First-principles data

Ca2SnO4(010) with a NaCl(100) overlayer, lattice match 3 by r2SCAN+rVV10 with HSE06 band edges → valence band step from the substrate to the film -0.698 eV, conduction band step from the substrate to the film 1.51 eV
ThO2(111) with a CaS(100) overlayer by r2SCAN+rVV10 with HSE06 band edges → valence band step from the substrate to the film 1.69 eV, conduction band step from the substrate to the film -0.948 eV
AuI(001) with a BiOBr(001) overlayer by r2SCAN+rVV10 with HSE06 band edges → valence band step from the substrate to the film -2.54 eV, conduction band step from the substrate to the film -1.85 eV
Zn2SnO4(101) [spinel (111)] with a TaBO4(100) overlayer by r2SCAN+rVV10 with HSE06 band edges → valence band step from the substrate to the film -1.70 eV, conduction band step from the substrate to the film 0.775 eV
KF(100) with a CaF2(110) overlayer by r2SCAN+rVV10 with HSE06 band edges → valence band step from the substrate to the film 0.143 eV, conduction band step from the substrate to the film 1.24 eV
RuTe2(100) with a RuSi(100) overlayer by r2SCAN+rVV10 with HSE06 band edges → valence band step from the substrate to the film 0.828 eV, conduction band step from the substrate to the film 0.824 eV
ZnPtF6(01-12) with a Ta3N5(110) overlayer by r2SCAN+rVV10 with HSE06 band edges → valence band step from the substrate to the film 1.79 eV, conduction band step from the substrate to the film -0.242 eV
AgGaS2(110) with a Na2S(111) overlayer by r2SCAN+rVV10 with HSE06 band edges → valence band step from the substrate to the film -0.554 eV, conduction band step from the substrate to the film 0.761 eV
Ba2ZrO4(110) with a TiO2(110) (P42/mnm) overlayer, lattice match 2 by r2SCAN+rVV10 with HSE06 band edges → valence band step from the substrate to the film -0.144 eV, conduction band step from the substrate to the film -1.38 eV
Fm-3m CaSe(100) on I-4m2 KGa3(112) by r2SCAN+rVV10 with HSE06 band edges → valence band step from the substrate to the film -1.56 eV, conduction band step from the substrate to the film 0.768 eV
P63/mmc Al5C3N(0001) on F-43m InP(110) by r2SCAN+rVV10 with HSE06 band edges → valence band step from the substrate to the film 0.0139 eV, conduction band step from the substrate to the film 0.933 eV
tetragonal BaTiO3(100) with a monoclinic Al2O3(100) overlayer by r2SCAN+rVV10 with HSE06 band edges → valence band step from the substrate to the film 0.0403 eV, conduction band step from the substrate to the film 3.39 eV
Ta2O5(110) with an InNbO4(010) overlayer, lattice match 3 by r2SCAN+rVV10 with HSE06 band edges → valence band step from the substrate to the film -0.334 eV, conduction band step from the substrate to the film -0.152 eV
Fm-3m RbI(100) on Cmce Bi2TeO6(010) by r2SCAN+rVV10 with HSE06 band edges → valence band step from the substrate to the film 0.770 eV, conduction band step from the substrate to the film 2.41 eV
Ca3WO6(010) with a SnO2(100) overlayer, lattice match 2 by r2SCAN+rVV10 with HSE06 band edges → valence band step from the substrate to the film 0.462 eV, conduction band step from the substrate to the film -1.30 eV
CaO(100) with a WSe2(0001) overlayer by r2SCAN+rVV10 with HSE06 band edges → valence band step from the substrate to the film 0.302 eV, conduction band step from the substrate to the film -3.59 eV
MoSe2(0001) with a trigonal La2O3(01-11) overlayer, lattice match 2 by r2SCAN+rVV10 with HSE06 band edges → valence band step from the substrate to the film -1.07 eV, conduction band step from the substrate to the film 2.80 eV
MgO2H2(0001) with a rhombohedral Ga2O3(0001) overlayer by r2SCAN+rVV10 with HSE06 band edges → valence band step from the substrate to the film 1.29 eV, conduction band step from the substrate to the film -0.617 eV
CdTe(100) with a hexagonal BN(0001) overlayer, lattice match 2 by r2SCAN+rVV10 with HSE06 band edges → valence band step from the substrate to the film -2.06 eV, conduction band step from the substrate to the film 2.17 eV
Pnma GdGaO3(100) on F-43m BN(110) by r2SCAN+rVV10 with HSE06 band edges (remark: 4f levels left out) → valence band step from the substrate to the film -2.31 eV, conduction band step from the substrate to the film -2.28 eV
CuInSe2(110) with an AlF3(10-14) overlayer by r2SCAN+rVV10 with HSE06 band edges → valence band step from the substrate to the film -6.91 eV, conduction band step from the substrate to the film 3.09 eV
LaScO3(001) with a NaBr(110) overlayer by r2SCAN+rVV10 with HSE06 band edges → valence band step from the substrate to the film -1.25 eV, conduction band step from the substrate to the film -1.75 eV
SnO2(110) with a K2SnCl6(110) overlayer by r2SCAN+rVV10 with HSE06 band edges → valence band step from the substrate to the film -0.282 eV, conduction band step from the substrate to the film 0.561 eV
CdCl2(0001) with a hexagonal BN(0001) overlayer, lattice match 2 by r2SCAN+rVV10 with HSE06 band edges → valence band step from the substrate to the film 1.80 eV, conduction band step from the substrate to the film 2.46 eV